Simulation summary

solid Zr(C12H20N)(C7H7) (C12H20N has SMILES CC(C)(C)c1ccc(C(C)(C)C)[n-]1, C7H7 has SMILES C1=CC=C[CH-]C=C1), molecular solid, P21/c, 4 f.u. per primitive cell by rev-vdW-DF2 (remark: this method missed its lab check on differences between like compounds; this functional's sublimation energies depend on the pseudopotentials) => ΔE_sub (static, no vibrations) 123.0 kJ mol⁻¹, estimated sublimation enthalpy ΔH_sub at 298 K (static ΔE_sub − 2RT) 118.0 kJ mol⁻¹, energy required to separate the crystal into isolated molecules frozen at their crystal geometry 124.6 kJ mol⁻¹, conformational energy change from the in-crystal to the relaxed gas-phase geometry -1.6 kJ mol⁻¹
the gas-phase dissociative ionization e⁻ + GeMe(NH2)3 → GeMe(NH2)2 + NH2⁺ + 2 e⁻ by B2GP-PLYP-D3(BJ)//ωB97X-D3(BJ) (remark: not checked against measurements) => thermodynamic threshold energy at 0 K 14.82 eV
the gas-phase dissociative ionization e⁻ + RhCl(CO)3 → Rh(CO)3 + Cl⁺ + 2 e⁻ by B2GP-PLYP-D3(BJ)//ωB97X-D3(BJ) (remark: not checked against measurements) => thermodynamic threshold energy at 0 K 16.48 eV
TiSi (titanium monosilicide) (space group Pnma), unsupported (100) film with a thickness of 0.33 nm, made, 4 atomic planes, both surfaces ending in Ti 0.86 Å above the adjacent Si plane as cut, current in the [010] direction at 300 K, from atomic-sphere projections by DFT (r2SCAN) (remark: very sensitive to the Fermi level) => layer-resolved ballistic conductance fraction (layer 1 from the top, Ti plane) 47.2 %, layer-resolved ballistic conductance fraction (layer 2 from the top, Si plane) 2.8 %